First-principles data

Task: estimate the GGA-PBEsol result for a neutral Ca vacancy (site 1 of 3) in Ca5CoO6 [C2/m] (36-atom cell).
Answer: M_tot per cell 11 μB and max. atomic spin moment m_s 2.727 μB

Q: What does r2SCAN+D3(BJ)-ATM give for v_{Cd}^0 in wurtzite-stannite Li2CdGeS4 (supercell size: 32 atoms)?
A: The M_tot per cell is 2 μB and the max. atomic spin moment m_s is 0.476 μB.

Task: estimate the r2SCAN+rVV10 result for Ga substituting for V in MgVO3 [Cmcm] (1 in 6).
Answer: M_tot per cell 4 μB and max. atomic spin moment m_s 0.740 μB

Q: What does r²SCAN give for Ge_{Al} in CuZn2AlS4 [I-42m] (on 1 of 5 sublattice sites)?
A: The M_tot per cell is 1 μB and the max. atomic spin moment m_s is 0.172 μB.

Q: What does r²SCAN give for a neutral O vacancy (site 3 of 4) in Cs2V5O13 [I4mm] (40-atom cell)?
A: The M_tot per cell is 4 μB.

Q: What does r²SCAN give for Li_{i}^0 in monazite-type CaSeO4 (supercell size: 24 atoms)?
A: The M_tot per cell is 1 μB and the max. atomic spin moment m_s is 0.310 μB.

Task: estimate the MGGAC result for Pd substituting for Ga in beta-GaSe [P63/mmc] (1 in 16) (remark: doubtful: the moment doesn't fit the electron count, so bands are partly filled on this k-mesh).
Answer: M_tot per cell 0.784 μB and max. atomic spin moment m_s 0.330 μB

Task: estimate the TASK result for Cr_{Nb} in Ba3SrNb2O9 [P-3m1] (on 1 of 4 sublattice sites).
Answer: M_tot per cell 1.01 μB and max. atomic spin moment m_s 1.190 μB

Task: estimate the r2SCAN+D3(BJ)-ATM result for Be substituting for Si in beta-Sr2SiO4 [P21/c] (1 in 4).
Answer: M_tot per cell 2 μB and max. atomic spin moment m_s 0.516 μB

Q: What does GGA-PBEsol give for Mg_{Tl} in Tl2MnSnTe4 [I-42m] (on 1 of 8 sublattice sites) (remark: not the ground state)?
A: The M_tot per cell is 19 μB and the max. atomic spin moment m_s is 4.216 μB.

Task: estimate the r²SCAN result for Ni substituting for Mg in zinc-blende MgSe [F-43m] (1 in 27).
Answer: M_tot per cell 2 μB and max. atomic spin moment m_s 1.401 μB

Q: What does r2SCAN+D4 give for Cu substituting for Cd (site 2 of 2) in Mg3Cd2HgS6 [Cm] (1 in 6)?
A: The M_tot per cell is 1 μB and the max. atomic spin moment m_s is 0.450 μB.